Computed values

Formula & Space group & Method & Remark & Result \\
\hline
tetragonal ZrSiO & P4/nmm, no. 129 & DFT-r2SCAN & - & crystal density 5.66 g/cm^3; formation energy with respect to competing phases 260 meV atom⁻¹; cohesive energy (E$_{coh}$) 6.34 eV per atom; total density of states (TDOS) at E$_{F}$ 0.18 per eV per atom \\
CsTa3TeSe3S2 & Amm2 & DFT-r2SCAN & - & mean atomic volume 29 Å^3/atom \\
monoclinic (SF$_{6}$)(F$_{2}$) & C2/m, no. 12 & r²SCAN+rVV10 & - & crystal density 2.66 g/cm^3; formation energy with respect to competing phases 9 meV atom⁻¹; cohesive energy (E$_{coh}$) 2.67 eV per atom \\
K2Pt & I4/mcm & DFT-r2SCAN & the magnetic order is undecided & net magnetic moment μ 0.1 Bohr magnetons per atom \\